We ran r2SCAN+rVV10 on a surface Mo atom (bonded to 10 Mo, and to 2 C of the adsorbate; level with the adsorbate-free surface's top heavy atom; one of 2 alike) beside intact adsorbed MgCp2 on bare Mo(110) (coverage 0.89 per nm²) (remark: partly dissociated, with a bond stretched by over 18%) and found that its shortest Mo–Mo bond length is 2.65 angstrom, its Mo-Mo bond length (max) is 3.19 angstrom and its bond length between surface Mo and adsorbate C is 2.30 angstrom.